amorphous InGaZnO_x (In/Ga/Zn molar ratio 1/1/2), Zn atom (bonded to 4 O; 3.83 Å from the defect) at interstitial H (charge -1; as a hydroxyl; nearest metals Zn at 2.3 Å, In at 2.5 Å, In at 2.8 Å, Zn at 2.8 Å and Ga at 3.1 Å); LAK on r²SCAN geometries (remark: such values missed their lab check; a learned potential made the glass; it may ionize in a larger cell; metals trap two of the electrons, and in HSE06 such forms are almost never as stable as charge +1; includes a lasting rearrangement of the glass); quadrupole coupling C_Q of ⁶⁷Zn: 23.4 MHz
am-InGaZnO4, O atom (neighbours Ga at 1.83 Å (which has 4 O), In at 2.18 Å (6 O), In at 2.21 Å (6 O); 3.71 Å from the defect) at an O vacancy holding one H (charge -1; as H on metal; the missing O was bonded to 1 In and 2 Ga; nearest metals Ga at 1.5 Å, Zn at 1.6 Å, Zn at 2.3 Å, Ga at 2.5 Å and Ga at 3.0 Å); r²SCAN ΔSCF (remark: not checked against measurements; a learned potential made the glass; metals trap two of the electrons, and in HSE06 such forms are almost never as stable as charge +1; without the cell's charged background, about 0.2 eV higher per unit of positive charge); core-level O 1s binding-energy shift (relative to its element's mean in the defect-free film): -0.12 eV
Zr-O bond breaking by H2O, with assistance from NH3, in the water-solvated Zr(OH)3-OZr(OH)3 cluster model of ZrO2, 1 M etchant, +3 explicit H2O, hydrolytic cleavage; LC-ωPBE-D3(BJ)/SMD//B3LYP-D4 (remark: this method missed its lab check; in ωB97M-V/SMD it lies below a neighboring minimum, so is no barrier from that side; includes the metal's uptake of water; the metal may hold too few waters; forms with a further bridge, which can be much lower, were left out); Gibbs energy of the transition state relative to the separated reactants (Zr-O breaks, 25 °C): -17.9 kJ/mol
Mn single atom on defective free-standing 1H-MoTe2 monolayer with one missing Mo atom; r²SCAN+rVV10 (remark: not checked against measurements; a trap on the path costs more to leave; leaving the opening costs more); barrier to pass through the sheet from where it lands: 0.44 eV
an isolated pair of neutral As and La atoms, lowest electronic state found, relative to the separate atoms; scalar-relativistic LDA (remark: not checked against measurements); interaction energy (2.2 Å apart): -4.077 eV
gas-phase silylation Ir(acac)(CO)2 + SiHCl3 → Ir(SiCl3)(CO)2 + Hacac, Hacac: acetylacetone (enol), acac: acetylacetonate; r²SCAN-D4//ωB97X-D3(BJ) (remark: not checked against measurements); transition-state enthalpy at 298 K (relative to the separated reactants, singlet path, step 1 of 2): 50.4 kJ/mol
interstitially incorporated Rh in amorphous Ta4N, relaxed from the largest voids, site-averaged; PBEsol on r²SCAN geometries (remark: not checked against measurements; a learned potential made the glass); solution energy (against bulk Rh): -1.11 eV
gaseous Ni(OMe)2, name: dimethoxonickel; PBE0-D3(BJ)//ωB97X-D3(BJ) (remark: the singlet is spin-contaminated, so the true gap is probably about twice this); electronic energy of the singlet relative to the triplet: 0.48 eV